Calculated properties

At the PET-MAD-S 1.6 (machine-learned potential) level, Li1 S3 Sb1 (R3c, No. 161) shows a G_Hill of 27.18 GPa, a Hill-averaged Young's modulus of 69.18 GPa, a single-crystal elastic constant C11 of 81.02 GPa, a single-crystal elastic constant C12 of 27.97 GPa, a single-crystal elastic constant C13 of 36.71 GPa and a single-crystal elastic constant C33 of 95.09 GPa.
At the PET-OMat-S (machine-learned potential) level, Hf1 N2 Ti1 (P4/mmm, No. 123) (-1.5% biaxial strain parallel to (001)) (remark: without LO-TO splitting) shows a maximum zone-center phonon frequency (no LO-TO splitting) of 572 cm^-1.
At the HSE06@PBE level, Cd3 Hg1 Te4 (Cm, No. 8) (-1% biaxial strain parallel to (010)) shows a computed Eg^dir of 1.025 eV. In experiments on Cd0.75Hg0.25Te (alloy, F-43m), the optical gap is 1.03 eV (film, electrodeposited, annealed at 300 C, optical absorption).
According to PBEsol+D3(BJ), Al1 Ga1 In2 O6 (P-6m2, No. 187) (-0.8% [0001] uniaxial strain) (remark: doubtful) has a mh* (harmonic average over directions) of 1.775 m_0.
At the optB88-vdW level, Bi1 In1 (P4/nmm, No. 129) (+1.5% biaxial strain parallel to (001)) shows a computed Eg of 0.0 eV.
At the DFT (r2SCAN) level, GeC (P3m1) (-4.5% biaxial strain in the (0001) plane, other dimensions held) shows an E_strain of 87.51 meV per atom and an avg. in-plane stress (+ = tension) of -28.97 GPa.
According to DFT (r2SCAN), S4 Sc1 Si4 V2 Y1 (I4mm, No. 107) (+0.8% biaxial strain parallel to (001)) has an average volume per atom of 16 Å³ per atom.
According to DFT (r2SCAN), Al1 Ba4 Fe1 Nb2 O12 (Amm2, No. 38) (uniaxial ε_[010] = +4.5%, ε⊥ = 0) has a total magnetic moment per atom of 0.2 μ_B/atom.
According to revPBE, Ge1 N2 Zn1 (P3m1, No. 156) has a computed Eg of 0.0 eV. Measurements on Ge1 N2 Zn1 (Pna21) find a band gap of 3.4 eV (direct).
According to WC, Co1 Pt1 Si1 (F-43m, No. 216) has an electronic density of states near the Fermi level (within about 0.2 eV) of 0.521 states/eV per atom and an average band velocity magnitude at EF of 5.578 10⁵ m/s.
At the WC level, LaMn3Si2 (P6/mmm) (spins alternating (0001) planes) (remark: doubtful: it includes the strain energy of another functional's geometry) shows a total energy relative to the ferromagnetically initialized calculation of 52.95 meV per Mn atom.
At the PET-OMat-S (machine-learned potential) level, Li2IBr (P4/mmm) shows an average volume per atom of 24 Å³ per atom.